DFT results

1. H-passivated Si(111) (initially one H per top-layer Si) with HCl added at a coverage of 5.2 nm⁻², recoil ejection of Cl from the surface, kick along the outward normal to the Cl atom, which has 1 Cl-Si bond to the surface and is outermost, 1.15 nm² cell at 0 K: r2SCAN meta-GGA initial length of the Cl–Si bond to the surface 2.04 Å, initial Bader charge of the Cl recoil atom -0.73 e